gas-phase reaction HCN → CN + H; r²SCAN-D4//PBE0-D3(BJ); reaction enthalpy at 298 K 519.9 kJ/mol
gas-phase reaction SiI3N(C(CH3)(NCH(CH3)2))(CH(CH3)2) → CH3CH(CH3)NC(CH3)NC(CH3)CH3 + SiHI3; ωB97M(2)//PBE0-D3(BJ) (remark: not checked against measurements); reaction enthalpy at 298 K 172.7 kJ/mol
gas-phase oxidative addition RhCp(CO) + H2 → RhH2Cp(CO); r²SCAN-D4//ωB97X-D3(BJ) (remark: the same calculation in ωB97M-V missed its lab check on transition metals' reaction enthalpies); reaction enthalpy at 298 K -171.1 kJ/mol
the gas-phase abstraction Cu(iPr-amd) + H → Cu(CH3CH(CH3)NC(CH2)NCH(CH3)CH3) + H2, iPr-amd: N,N'-diisopropylacetamidinate; r²SCAN-D4//ωB97X-D3(BJ) (remark: the same calculation in ωB97M-V missed its lab check on transition metals' reaction enthalpies); reaction enthalpy at 298 K -51.4 kJ/mol